Computed values

crystal & symmetry & case & theory & result \\
\hline
VPt2Be & P4/mmm & - & r2SCAN & modulus of elasticity in shear 131 GPa; Young's modulus (Y) 329 GPa \\
Hf2ZrN2 & R-3m & interstitial O & r2SCAN & binding energy of an extra oxygen atom to the host lattice 4.85 eV; effective volume of one added oxygen atom 0.0 Å³; change in total cell magnetisation on addition of one oxygen atom 0.00 μB \\
Ca2Li4MgN6Si2 & C2/m & - & r2SCAN+rVV10 & enthalpy of formation -1.19 eV per atom \\
CuSbSe & Pmn21 & (110) surface & r2SCAN & E_surf 0.25 J/m² \\